Calculated properties

| Formula | Symmetry | System | Functional | Remark | Result |
|---|---|---|---|---|---|
| HCHO* → HCO* + H* on Al/Ru-terminated RuAl(110) | - | - | optB88-vdW//rev-vdW-DF2 | the same calculation in rev-vdW-DF2 missed its lab check | activation barrier from the adsorbed reactant 0.05 eV; energy of the transition state relative to the gas-phase reactant -1.59 eV |
| reaction Al(N(CH3)2)2(Cp)* → Al(N(CH3)2)2* + (Cp)* on Al-terminated NiAl(100) | - | - | harmonic transition-state theory on rev-vdW-DF2 | this method missed its lab check on barriers; an adsorbate's ring lies on the surface, and has nearly left its metal | log10 of the forward rate constant in s⁻¹ (200 °C) 4.4; log10 of the forward rate constant in s⁻¹ (300 °C) 6.4; log10 of the forward rate constant in s⁻¹ (400 °C) 7.8 |
| amorphous In-Ga oxide (In:Ga = 2:1) | - | O atom (bonded to 2 In and 1 Ga; 3.16 Å from the defect) at an O vacancy (charge +2; the missing O was bonded to 1 In and 2 Ga; nearest metals Ga at 2.6 Å, In at 2.7 Å, In at 2.9 Å, Ga at 2.9 Å and Ga at 3.5 Å) | HSE06 on r2SCAN geometries | such values missed their lab check; a learned potential made the glass; includes a lasting rearrangement of the glass | quadrupole coupling C_Q of ¹⁷O 5.88 MHz |
| ordered Ga0.25Al0.75P | P-43m, no. 215 | Ir substituting for Ga (IrGa), ordered alloy | r2SCAN with HSE06 band edges | - | highest stable charge 2 e; lowest stable charge -1 e |
| HfZrO4 | Pc | Ga on Hf's site next to La on Hf's site, polar orthorhombic phase, Hf and Zr in alternate (001) planes, charge -1, spin 1/2, about C1 symmetry, nucleus: La with 8 O at 2.31 to 2.93 Å, part of the defect, 4.48 Å from the atom with the most spin | PBEsol on HSE06 geometries | this charge is never the stable one | net spin on the atom (in its Voronoi cell) 0.021 electrons |
| N2 adsorbed on Mo(110) precovered with 2.3 (Cp) per nm² | - | 1.75 nm² cell | r2SCAN+rVV10//rev-vdW-DF2 | the same calculation in rev-vdW-DF2 missed its lab check on clean surfaces; the clean surface's cell may differ in width | change in adsorption energy from the clean surface (positive if weaker) -0.05 eV |
| reaction Si2H6* → 2 SiH3* on Si-terminated IrSi(011) (axes b < a < c) precovered with 5.1 F per nm² | - | supercell area of 1.57 nm² | RPBE//rev-vdW-DF2 | any barrier to entering the layer is left out; only an estimate, as no saddle converged; further bonds break past the saddle | energy of the transition state relative to the gas-phase reactant 0.77 eV |
| NH2NH/Ru(10-15) precovered with dmpd at a density of 1.2 nm⁻² | - | 1.69 nm² cell, dmpd: 2,4-dimethylpentadienyl | optB88-vdW//rev-vdW-DF2 | the same calculation in rev-vdW-DF2 missed its lab check on clean surfaces; the clean surface was searched harder than the layer; the clean surface's cell may differ in width | change in adsorption energy from the clean surface (positive if weaker) 0.24 eV |
| C2H4 adsorbed on Si-terminated HfSi(210) (axes b < c < a) | - | - | rev-vdW-DF2 | - | shortest bond from adsorbate C to surface Hf 2.65 Å; C-H bond length within the adsorbate 1.09 Å; C-C bond length within the adsorbate 1.36 Å |
| defect complex of an oxygen vacancy and an added sulfur atom near the a-HfO2/a-SiO2 heterointerface | - | within non-crystalline HfO2, 1.2 Å from interface no. 1 | r²SCAN | one site in one model; the passivant doesn't stay bonded at the defect; the defect moves or rebonds away from this site; includes a wider rearrangement of the stack; an unsure charge correction; the same calculation in HSE06 missed its lab check | transition level above valence band of amorphous HfO2 (+6/+4) 1.00 eV |
| polar orthorhombic (Pca21) ZrO2 with Y on 3.12% of the cation sites and Cl on 1.56% of the anion sites | - | stress-free, one quasi-random Zr31YO63Cl cell, single domain, axis 1 the long one and 3 along the polarization as counted from fluorite | PBEsol | not checked against measurements | piezoelectric constant d33 -2.8 pm/V; piezoelectric constant d31 -2.5 pm/V; piezoelectric constant d32 -3.1 pm/V; piezoelectric constant d15 -3.4 pm/V; piezoelectric constant d24 9.2 pm/V; piezoelectric constant d33,f of a clamped film (along c) -4.61 pm/V |
| monoclinic HfO2 | P21/c | Os on Hf's site, charge -1, spin 1/2, about C1 symmetry, nucleus: O with 1 Os at 2.01 Å and 2 Hf at 2.03 to 2.07 Å, 2.01 Å from the atom with the most spin | r2SCAN on HSE06 geometries | in a test radical the isotropic part was over 25% off the all-electron value | isotropic ¹⁷O hyperfine coupling a -3.69 MHz; axial ¹⁷O hyperfine coupling b (A∥ = a + 2b) -5.22 MHz |
| α-aluminum oxide | R-3c, no. 167 | defect pair of Mg substituting for Al and Zn substituting for Al (MgAl–ZnAl), lowest-energy configuration for each charge state | r²SCAN | its two charges lie on unlike sites or axes; one charge would lose its carrier to a band; not checked against measurements | transition level above valence band (+1/0) -0.09 eV; pressure coefficient of the transition level's height above the valence band (+1/0) -2 meV/GPa; pressure coefficient of the transition level's depth below the conduction band (+1/0) 52 meV/GPa |
| polar orthorhombic (Pca21) ZrO2 with Y on 12.5% of the cation sites and W on 6.25% of the cation sites | - | stress-free, one quasi-random Zr26Y4W2O64 cell, uniform polarization reversal with oxygen crossing the cation planes, through Pbcm | LDA | not checked against measurements | switching barrier 144.6 meV per formula unit; energy of the reversed state relative to the start, with the dopants left in place 1.3 meV per formula unit; spontaneous polarization (half the charge switched along c) 68.8 μC/cm² |
| V on Si's site near the interface of nitrided SiO2 on the polar faces of 4H-SiC | - | 3.1 Å into the 4H-SiC from interface 1, the Si face, (0001), of 4H-SiC against nitrided SiO2 | r²SCAN | one site in one model; shallow levels aren't counted | stable charge with the Fermi level at the VBM of 4H-SiC 1 e; stable charge with the Fermi level at the CBM of 4H-SiC -1 e |
| amorphous In-Ga-Zn oxide (In:Ga:Zn = 3:2:1) | - | O atom (bonded to 3 In and 1 Ga; 2.50 Å from the defect) at an O vacancy holding one H (charge -1; as H on metal; the missing O was bonded to 2 In and 1 Ga; nearest metals Ga at 1.9 Å, In at 2.3 Å, In at 2.3 Å, In at 3.3 Å and In at 3.5 Å) | LAK on r2SCAN geometries | such values missed their lab check; a learned potential made the glass; it may ionize in a larger cell; metals trap two of the electrons, and in HSE06 such forms are almost never as stable as charge +1 | quadrupole coupling C_Q of ¹⁷O 3.07 MHz |
| Ga-Zn-O in the amorphous phase (Ga:Zn at. ratio 1:2) | - | Zn atom (bonded to 4 O; 2.53 Å from the defect) at interstitial H (charge +1; as a hydroxyl; nearest metals Ga at 2.4 Å, Zn at 2.4 Å, Zn at 2.5 Å, Zn at 2.9 Å and Zn at 3.0 Å) | r²SCAN | not checked against measurements; a learned potential made the glass; includes a lasting rearrangement of the glass; without the cell's charged background, about 0.2 eV higher per unit of positive charge; with the core hole its sign may differ | initial-state Zn 1s binding-energy shift (relative to its element's mean in the defect-free film) -0.28 eV; initial-state Zn 1s binding-energy shift (relative to the same atom without the defect) 0.28 eV |
| Ga-Zn-O in the amorphous phase (Ga:Zn at. ratio 1:1) | - | O atom (bonded to 1 Ga and 2 Zn; 3.53 Å from the defect) at an O vacancy (charge 0; the missing O was bonded to 2 Ga and 2 Zn; nearest metals Ga at 1.2 Å, Ga at 1.6 Å, Zn at 2.4 Å, Zn at 2.4 Å and Zn at 3.4 Å) | r²SCAN | not checked against measurements; a learned potential made the glass; with the core hole its sign may differ | initial-state O 1s binding-energy shift (relative to its element's mean in the defect-free film) -0.01 eV; initial-state O 1s binding-energy shift (relative to the same atom without the defect) 0.00 eV |
| hydroxylated rutile SnO2(110) slab, 4.7 terminal OH and 4.7 μ-OH per nm² | - | F atom (in C2F3O2; bonded to C; one of 3 alike) of the adsorbed product of the step OH* + CF3COOH → O2CCF3* + H2O, surface concentration Γ = 0.78 nm⁻² | PBEsol ΔSCF on r2SCAN+rVV10 geometries | its lab check passed, but had no case like this; the product may have lower forms | core-level F 1s binding energy (from the vacuum level of the adsorbate-free surface, calibrated to one measured line) 692.92 eV |
| AlSb (space group F-43m) doped with 5.4×10²⁰ cm⁻³ Be occupying 3.12% of the Al sublattice | - | ordered neutral dopants, r2SCAN+rVV10 lattice parameters of the pristine host, spin-orbit coupling neglected | HSE06 on r2SCAN geometries | this method missed its lab check | calculated change in the band gap (undoped host with as many holes in jellium) 0.001 eV; optical effective mass (undoped host with as many holes in jellium) 0.412 m_e; unscreened plasma energy (undoped host with as many holes in jellium) 1.34 eV |
| germanium-I | - | substitutional Nb atom (NbGe), at the measured lattice, charge -1, spin 1, about Td symmetry, nucleus: Nb with 4 Ge at 2.53 Å, part of the defect and with the most spin | HSE06 | transition-metal guests' couplings missed their lab check; much of the isotropic part may be the PAW potential's error; the PAW potential put a test molecule's isotropic part far off; the orbital term is left out, and may be large | isotropic ⁹³Nb hyperfine coupling a -48.6 MHz |
| gaseous SnI2 | - | name: tin diiodide | binary-encounter-Bethe (BEB) theory on G0W0 levels//ωB97X-D3(BJ) | this method missed its lab check | peak total electron-impact ionization cross section 16.3 Å² |
| silicon nitride | P63/m, no. 176 | (10-10) cleavage through a layer of interstitial H, structure type: β-Si3N4, 4.53 H/nm² = 1 per in-plane primitive cell, net cell charge: 0, interlayer distance at cut: 1.24 Å, termination: Si on both sides | r²SCAN | not checked against measurements; the guest affects this cut only indirectly | peak traction (in rigid separation) 56.4 GPa; relative change in the peak traction (from the pure crystal's) -0.1 % |
| wurtzite-phase ZnO (0001) layer between two grounded Zr (0001) contacts | - | 8 cation monolayers, hcp Zr strained to match the film in-plane, single-domain | r2SCAN+rVV10 | not checked against measurements; an interface reacted; sensitive to the k-mesh; a band edge is near the Fermi level in r2SCAN+rVV10, so carriers may spill into the film | electric displacement field in the film's middle 84.6 μC/cm² |